Within PBEsol, Pt (Fm-3m) (remark: doubtful) is found to have an elastic constant C11 of 364.1 GPa and an elastic constant C12 of 256.8 GPa. When it is measured, the C11 is 346.7 GPa (single crystal, 300 K) and the C12 is 251 GPa (fcc).
Ti2Ga (P63/mmc) was studied in TPSS, where its density of states within about 0.2 eV of the Fermi level equals 1.178 states/eV per atom.
Y2GaVO7 (Cm) (-1.5% uniaxial strain along [010]) was studied in PBEsol (remark: doubtful), where its mean electron mass equals 3.77 m_e.
Within PBE, Li2TaNbO6 (C2) is found to have a volume of 12.5 Å³/atom.